crystal; case; method; remark; result
amorphous indium gallium zinc oxide with an atomic ratio of In:Ga:Zn = 3:2:1; O atom (bonded to 1 In, 2 Ga and 1 Zn at 1.87 to 2.57 Å), defect-free, quenched sample 8; HSE06 on r²SCAN geometries; "such values missed their lab check; a learned potential made the glass"; ¹⁷O NMR quadrupolar coupling parameter C_Q 2.78 MHz
amorphous oxide of Ga and Zn in the atomic ratio 5:1; O atom (bonded to 3 Ga at 1.88 to 1.96 Å), defect-free, quenched sample 5; HSE06 on r²SCAN geometries; "such values missed their lab check; a learned potential made the glass"; ¹⁷O NMR quadrupolar coupling parameter C_Q 6.09 MHz
amorphous indium gallium zinc oxide with an atomic ratio of In:Ga:Zn = 1:2:1; "O atom (bonded to 2 Ga and 1 Zn; 2.52 Å from the defect) at interstitial H (charge -1; as a hydroxyl; nearest metals Zn at 2.3 Å, Zn at 2.4 Å, Zn at 2.6 Å, Ga at 2.8 Å and Ga at 3.5 Å)"; HSE06 on r²SCAN geometries; "such values missed their lab check; a learned potential made the glass; metals trap two of the electrons, and in HSE06 such forms are almost never as stable as charge +1; includes a lasting rearrangement of the glass"; ¹⁷O NMR quadrupolar coupling parameter C_Q 4.38 MHz
amorphous indium gallium zinc oxide with an atomic ratio of In:Ga:Zn = 1:4:1; O atom (bonded to 1 In and 2 Ga at 1.81 to 2.13 Å), defect-free, quenched sample 4; HSE06 on r²SCAN geometries; "such values missed their lab check; a learned potential made the glass"; ¹⁷O NMR quadrupolar coupling parameter C_Q 6.66 MHz
amorphous oxide of In and Ga in the atomic ratio 1:1; "O atom (neighbours In at 2.05 Å (which has 4 O), In at 2.16 Å (5 O), In at 2.31 Å (6 O), In at 2.35 Å (6 O); 2.18 Å from the defect) at an O vacancy (charge +2; the missing O was bonded to 3 In and 1 Ga; nearest metals In at 2.4 Å, In at 2.4 Å, Ga at 2.5 Å, In at 2.6 Å and Ga at 3.1 Å)"; HSE06 on r²SCAN geometries; "such values missed their lab check; a learned potential made the glass; includes a lasting rearrangement of the glass"; "¹⁷O NMR quadrupolar coupling parameter C_Q 1.79 MHz; η (EFG) 0.64"
amorphous indium gallium zinc oxide with an atomic ratio of In:Ga:Zn = 1:3:2; "O atom (bonded to 1 In, 1 Ga and 2 Zn; 2.83 Å from the defect) at an O vacancy (charge +2; the missing O was bonded to 2 In and 1 Ga; nearest metals In at 2.2 Å, Ga at 2.8 Å, In at 3.0 Å, Zn at 3.2 Å and Ga at 3.3 Å)"; HSE06 on r²SCAN geometries; "such values missed their lab check; a learned potential made the glass"; ¹⁷O NMR quadrupolar coupling parameter C_Q 1.60 MHz
amorphous oxide of In and Zn in the atomic ratio 1:3; "O atom (bonded to 2 In and 1 Zn; to 2 In and 2 Zn without the defect; 2.85 Å from the defect) at interstitial H (charge -1; as H on metal; nearest metals Zn at 1.6 Å, In at 1.9 Å, Zn at 2.4 Å, Zn at 3.1 Å and Zn at 3.4 Å)"; r2SCAN; "such values missed their lab check; a learned potential made the glass; usually not the lowest form at this charge"; "¹⁷O NMR quadrupolar coupling parameter C_Q 3.11 MHz; η (EFG) 0.26"
amorphous oxide of In and Zn in the atomic ratio 1:2; "O atom (bonded to 1 In and 3 Zn; 3.23 Å from the defect) at interstitial H (charge -1; as H on metal; nearest metals Zn at 1.6 Å, In at 1.9 Å, Zn at 2.1 Å, Zn at 2.6 Å and Zn at 3.2 Å)"; LAK on r²SCAN geometries; "such values missed their lab check; a learned potential made the glass; usually not the lowest form at this charge; the sign means little, as η is near 1"; ¹⁷O NMR quadrupolar coupling parameter C_Q -1.76 MHz
amorphous oxide of In and Ga in the atomic ratio 1:5; "O atom (bonded to 3 Ga; 2.96 Å from the defect) at an O vacancy (charge +2; the missing O was bonded to 1 In and 2 Ga; nearest metals Ga at 2.2 Å, Ga at 2.4 Å, Ga at 2.8 Å, Ga at 2.8 Å and In at 2.9 Å)"; LAK on r²SCAN geometries; "such values missed their lab check; a learned potential made the glass"; ¹⁷O NMR quadrupolar coupling parameter C_Q 3.97 MHz
amorphous Ga-Zn oxide (Ga:Zn = 1:1); "O atom (bonded to 1 Ga and 2 Zn; 3.57 Å from the defect) at an O vacancy (charge +2; the missing O was bonded to 3 Ga; nearest metals Ga at 1.8 Å, Ga at 1.8 Å, Ga at 2.3 Å, Zn at 3.3 Å and Zn at 3.4 Å)"; r2SCAN; "such values missed their lab check; a learned potential made the glass; includes a lasting rearrangement of the glass"; "¹⁷O NMR quadrupolar coupling parameter C_Q 4.25 MHz; η (EFG) 0.76"
amorphous indium gallium zinc oxide with an atomic ratio of In:Ga:Zn = 3:1:1; "O atom (bonded to 2 In, 1 Ga and 1 Zn; to 2 In and 1 Ga without the defect; 3.87 Å from the defect) at interstitial H (charge +1; as a hydroxyl; nearest metals Zn at 2.3 Å, In at 2.6 Å, In at 2.6 Å, In at 2.6 Å and In at 3.0 Å)"; HSE06 on r²SCAN geometries; "such values missed their lab check; a learned potential made the glass; the structure isn't a minimum in HSE06; includes a lasting rearrangement of the glass"; ¹⁷O NMR quadrupolar coupling parameter C_Q -3.05 MHz
amorphous indium gallium zinc oxide with an atomic ratio of In:Ga:Zn = 2:1:1; "O atom (bonded to 3 In and 1 Zn; 2.80 Å from the defect) at an O vacancy with one H 2.6 Å away (charge -1; as H on metal; the missing O was bonded to 3 In; the metals nearest to the vacant site are In at 1.7 Å, In at 1.8 Å, In at 2.3 Å, In at 3.1 Å and Ga at 3.4 Å)"; LAK on r²SCAN geometries; "such values missed their lab check; a learned potential made the glass; it may ionize in a larger cell; metals trap two of the electrons, and in HSE06 such forms are almost never as stable as charge +1; the sign means little, as η is near 1"; ¹⁷O NMR quadrupolar coupling parameter C_Q -1.05 MHz
amorphous oxide of In and Zn in the atomic ratio 5:1; O atom (bonded to 4 In at 2.11 to 2.33 Å), defect-free, quenched sample 6; HSE06 on r²SCAN geometries; "such values missed their lab check; a learned potential made the glass"; ¹⁷O NMR quadrupolar coupling parameter C_Q 2.55 MHz
amorphous indium gallium zinc oxide with an atomic ratio of In:Ga:Zn = 4:1:1; O atom (bonded to 4 In at 2.15 to 2.25 Å), defect-free, quenched sample 7; HSE06 on r²SCAN geometries; "such values missed their lab check; a learned potential made the glass"; ¹⁷O NMR quadrupolar coupling parameter C_Q 2.70 MHz
Ga₂O₃ in the amorphous phase; "O atom (bonded to 3 Ga; 3.50 Å from the defect) at interstitial H (charge -1; as a hydroxyl; nearest metals Ga at 2.5 Å, Ga at 2.6 Å, Ga at 3.1 Å, Ga at 3.1 Å and Ga at 3.2 Å)"; r2SCAN; "such values missed their lab check; a learned potential made the glass; metals trap two of the electrons; includes a lasting rearrangement of the glass"; "¹⁷O NMR quadrupolar coupling parameter C_Q 5.34 MHz; η (EFG) 0.35"
amorphous oxide of In and Ga in the atomic ratio 1:2; "O atom (bonded to 1 In and 2 Ga; to 2 In and 1 Ga without the defect; 3.91 Å from the defect) at interstitial H (charge -1; as a hydroxyl; nearest metals Ga at 2.3 Å, In at 2.5 Å, In at 2.5 Å, In at 2.8 Å and Ga at 3.1 Å)"; LAK on r²SCAN geometries; "such values missed their lab check; a learned potential made the glass; metals trap two of the electrons, and in HSE06 such forms are almost never as stable as charge +1; includes a lasting rearrangement of the glass"; ¹⁷O NMR quadrupolar coupling parameter C_Q 3.63 MHz
amorphous indium gallium zinc oxide with an atomic ratio of In:Ga:Zn = 1:3:6; "O atom (bonded to 1 Ga and 3 Zn; 2.59 Å from the defect) at an O vacancy with one H 2.3 Å away (charge -1; as H on metal; the missing O was bonded to 1 Ga and 3 Zn; the metals nearest to the vacant site are Ga at 1.5 Å, Zn at 1.7 Å, Zn at 1.7 Å, Zn at 2.6 Å and In at 3.4 Å)"; HSE06 on r²SCAN geometries; "such values missed their lab check; a learned potential made the glass; metals trap two of the electrons, and in HSE06 such forms are almost never as stable as charge +1"; ¹⁷O NMR quadrupolar coupling parameter C_Q -2.59 MHz
amorphous indium gallium zinc oxide with an atomic ratio of In:Ga:Zn = 1:1:2; O atom (bonded to 2 Ga and 1 Zn at 1.85 to 2.00 Å), defect-free, quenched sample 8; HSE06 on r²SCAN geometries; "such values missed their lab check; a learned potential made the glass"; ¹⁷O NMR quadrupolar coupling parameter C_Q 4.76 MHz
amorphous Ga-Zn oxide (Ga:Zn = 2:1); "O atom (bonded to 2 Ga and 1 Zn; to 2 Ga and 2 Zn without the defect; 2.99 Å from the defect) at an O vacancy (charge 0; the missing O was bonded to 2 Ga and 1 Zn; nearest metals Ga at 1.4 Å, Ga at 1.6 Å, Zn at 2.4 Å, Ga at 3.1 Å and Ga at 3.3 Å)"; r2SCAN; "such values missed their lab check; a learned potential made the glass"; "¹⁷O NMR quadrupolar coupling parameter C_Q 5.09 MHz; η (EFG) 0.53"
amorphous In-Ga oxide (In:Ga = 2:1); "O atom (bonded to 3 Ga; 2.50 Å from the defect) at an O vacancy holding two H (charge +2; as one H on metal and a hydroxyl; the missing O was bonded to 2 In and 2 Ga; nearest metals Ga at 1.8 Å, Ga at 1.9 Å, In at 2.7 Å, In at 3.2 Å and Ga at 3.5 Å)"; r2SCAN; "such values missed their lab check; a learned potential made the glass; includes a lasting rearrangement of the glass"; "¹⁷O NMR quadrupolar coupling parameter C_Q 4.80 MHz; η (EFG) 0.45"
amorphous indium gallium zinc oxide with an atomic ratio of In:Ga:Zn = 2:1:3; "O atom (bonded to 4 Zn; 2.51 Å from the defect) at interstitial H (charge +1; as a hydroxyl; nearest metals In at 2.5 Å, Zn at 2.6 Å, In at 2.6 Å, Zn at 2.7 Å and Zn at 2.8 Å)"; LAK on r²SCAN geometries; "such values missed their lab check; a learned potential made the glass"; ¹⁷O NMR quadrupolar coupling parameter C_Q -2.20 MHz
amorphous indium gallium zinc oxide with an atomic ratio of In:Ga:Zn = 10:1:1; O atom (bonded to 4 In at 2.12 to 2.38 Å), defect-free, quenched sample 6; HSE06 on r²SCAN geometries; "such values missed their lab check; a learned potential made the glass"; ¹⁷O NMR quadrupolar coupling parameter C_Q 1.51 MHz
In₂O₃ in the amorphous phase; "O atom (bonded to 3 In; 2.36 Å from the defect) at interstitial H (charge +1; as a hydroxyl; nearest metals In at 2.5 Å, In at 2.6 Å, In at 2.6 Å, In at 3.0 Å and In at 3.4 Å)"; LAK on r²SCAN geometries; "such values missed their lab check; a learned potential made the glass; the sign means little, as η is near 1"; ¹⁷O NMR quadrupolar coupling parameter C_Q 4.23 MHz
amorphous oxide of In and Zn in the atomic ratio 1:1; O atom (bonded to 1 In and 2 Zn at 1.94 to 2.04 Å), defect-free, quenched sample 7; r2SCAN; "such values missed their lab check; a learned potential made the glass"; "¹⁷O NMR quadrupolar coupling parameter C_Q 4.82 MHz; η (EFG) 0.22"